HSE06+BSE run on wurtzite BeS, (0001) plane strained biaxially by +2% finished: n_BSE(589 nm) = 2.478
G0W0+BSE run on RbScSe2 (No. 164) finished: n_BSE(589 nm) = 2.484
HSE06+BSE run on Li3AgIn2Cl6 (C2) finished: n_BSE(589 nm) = 2.283
HSE06+BSE run on Ac2O3 (No. 164), at 12 GPa finished: n_BSE(589 nm) = 2.234
HSE06+BSE run on YGaAlN3 (No. 186), lattice fixed to that of ScGaAlN3 finished: n_BSE(589 nm) = 2.530
G0W0+BSE run on BaSiP2O8 (No. 12), at 3 GPa finished: n_BSE(589 nm) = 1.691
HSE06+BSE run on GaAl3N4 (P-43m), +0.75% biaxial strain in the (111) plane finished: n_BSE(589 nm) = 2.281
HSE06+BSE run on Ca5B3O9F (No. 8), +1.5% [010] uniaxial strain, lateral dimensions fixed finished: n_BSE(589 nm) = 1.748
HSE06+BSE run on LuGaO3 (Imma) finished: n_BSE(589 nm) = 2.074
G0W0+BSE run on MgSnO3 (No. 155) finished: n_BSE(589 nm) = 1.948
G0W0+BSE run on Be5CdTe6 (No. 157) finished: n_BSE(589 nm) = 3.026
HSE06+BSE run on MgLa2SiO6 (No. 148) finished: n_BSE(589 nm) = 2.143